Calculated properties

According to r2SCAN+rVV10//rev-vdW-DF2, CH3CCHCCH3* → CH3CCHCCH2* + H* on Co/Si-terminated CoSi2(110) (remark: the same calculation in rev-vdW-DF2 missed its lab check) has a reaction barrier measured from the adsorbed reactant of 1.07 eV.

At the optB86b-vdW on r2SCAN geometries level, vacancy-assisted Bi migration in MoN [Pnma] (on Mo's site, paired with a vacancy of Mo, axes b < c < a, rich limits set by the pure elements or spontaneous vacancies, ignoring other compounds) (remark: the same calculation in r2SCAN missed its lab check; the perfect host can distort, which makes this less sure; a structure wasn't relaxed in its final electronic state; diffusion in real samples may be far faster) shows a diffusion activation energy at the equilibrium vacancy concentration under Mo-rich conditions of 3.08 eV and a diffusion activation energy at the equilibrium vacancy concentration under N-rich conditions of 2.01 eV.